DFT results

Q: What does r2SCAN meta-GGA give for SrLu3AlSiO9 (space group P21/c)?
A: The density is 6.71 g/cm³, the energy above competing phases is 36 meV/atom and the cohesive energy is 6.79 eV/atom.